r2SCAN with HSE06 band edges predicts that vanadium substituting for Mo in BaMoO$_6$Se [P2$_1$/c] (at the allowed chemical potentials that minimize its formation energy) has a defect formation energy E^f for a mid-gap Fermi level of 0.85 eV.
r²SCAN gives Mg2Rh5B3 [P4/mbm] a shear modulus of 51.3 GPa and a universal elastic anisotropy (A$_U$) of 6.0.